AlB$_3$As$_4$ (P$\bar{4}$3m, no. 215), (001) biaxial strain, ε = -4.5%; PBEsol (remark: doubtful: the gap is so narrow that the bands may be inverted); electron effective mass 0.31 m_e
Zn$_3$S$_2$Se (P3m1, no. 156); PBE+D3(BJ); electron effective mass 0.14 m_e
Pb2Sn2S2TeSe (Pmm2), +2% biaxial strain in the (001) plane; r2SCAN (remark: doubtful: the gap is so narrow that the bands may be crossed or inverted); calculated band gap 0.11 eV
NiScAs (F$\bar{4}$3m, no. 216); MACE-MPA-0 (machine-learned potential) (remark: without LO-TO splitting); highest zone-center phonon 259 cm-1
MoSi2-type Al$_2$Os; PBEsol (remark: without LO-TO splitting); highest zone-center phonon 465 cm-1
ScNaRbCsF$_6$ (P4/nmm, no. 129); PBE0 (remark: doubtful: it includes the strain energy of another functional's geometry); energy relative to the F-43m order -2.416 meV/atom
Pd2GeSi (Pmc21), -2% uniaxial strain along [001]; MACE-MPA-0 (machine-learned potential); energy relative to the unstrained cell 2.784 meV/atom; uniaxial stress, positive in tension -2.914 GPa
CoFeGa4O8 (F-43m), at 9 GPa; LDA; magnetic moment 0.50 μB/atom